Simulation summary

Ti2Pt2AlSb in P-4m2; r2SCAN; shear modulus 67 GPa; tensile modulus 174 GPa
half-Heusler NiZnSb; r2SCAN; shear modulus 41 GPa; tensile modulus 110 GPa
Ba3NTe in Imma; r2SCAN; shear modulus 8 GPa; tensile modulus 21 GPa
RbZr3CoP2S2 in R-3m; r2SCAN; shear modulus 55 GPa; tensile modulus 139 GPa
SrPtTe in P213; r²SCAN+rVV10; shear modulus 16 GPa; tensile modulus 45 GPa
ilmenite-type sodium bismuthate(V); r2SCAN; shear modulus 32 GPa; tensile modulus 82 GPa
ordered Hf0.5Zr0.5O2 in P21/c; r2SCAN; shear modulus 101 GPa; tensile modulus 262 GPa
Sr9Mg4Sb9 in Pbam; r2SCAN; shear modulus 21 GPa; tensile modulus 52 GPa
Ga2Al7 in Immm; r2SCAN; shear modulus 26 GPa; tensile modulus 72 GPa
RbLiZnS2 in I-4m2; r²SCAN+rVV10; shear modulus 24 GPa; tensile modulus 59 GPa
Mo2Zn3Ga in P4132; r2SCAN; shear modulus 102 GPa; tensile modulus 258 GPa
Ta3Ni5Sb5 in C2; r2SCAN; shear modulus 68 GPa; tensile modulus 172 GPa
LiAl2SbO6 in R3; r2SCAN; shear modulus 123 GPa; tensile modulus 303 GPa
Pt5Cu in I4/mmm; r2SCAN; shear modulus 73 GPa; tensile modulus 200 GPa
ordered Sc0.25Ga0.75N in Cm; r2SCAN; shear modulus 80 GPa; tensile modulus 208 GPa
Dion–Jacobson layered perovskite CsBa2Ta3O10; r²SCAN+rVV10; shear modulus 58 GPa; tensile modulus 146 GPa
ordered Hg0.5Zn0.5Se0.5S0.5 in R3m; r²SCAN+rVV10; shear modulus 20 GPa; tensile modulus 54 GPa
Pb2PtSe2 in P1; r2SCAN; shear modulus 11 GPa; tensile modulus 30 GPa
Sc3V7C8 in R-3m; r2SCAN; shear modulus 119 GPa; tensile modulus 303 GPa
ZrMoCo2Si2 in Pmn21; r²SCAN+rVV10; shear modulus 130 GPa; tensile modulus 326 GPa
Sr3Nb4O12 in Pmma; r2SCAN; shear modulus 95 GPa; tensile modulus 242 GPa
V4Os in P42/mmc; r2SCAN; shear modulus 90 GPa; tensile modulus 240 GPa
CoSc9Ga2Ta3Nb9O48 in P1; r2SCAN; shear modulus 72 GPa; tensile modulus 191 GPa
RbMnN2 in Cmce; r2SCAN; shear modulus 20 GPa; tensile modulus 53 GPa